First-principles data

* scandium indium aluminum nitride ScIn₂AlN₄ (C2/m): PET-OMat-S (machine-learned potential) polycrystalline shear modulus in the Voigt-Reuss-Hill approximation 103.6 GPa, polycrystalline Young's modulus (Hill) 259.9 GPa, Hill-averaged Poisson ratio 0.254, polycrystalline longitudinal sound velocity 6.988 km/s, speed of sound (shear waves, polycrystal) 4.012 km/s, Debye temperature from elastic constants 587.2 K
* lead germanide Pb₃Ge₁₁ (R3m): PET-OMAD-S (machine-learned potential) polycrystalline shear modulus in the Voigt-Reuss-Hill approximation 22.15 GPa, polycrystalline Young's modulus (Hill) 57.90 GPa, stiffness matrix element C11 80.98 GPa, stiffness matrix element C12 33.08 GPa, stiffness matrix element C13 32.16 GPa, stiffness matrix element C33 93.29 GPa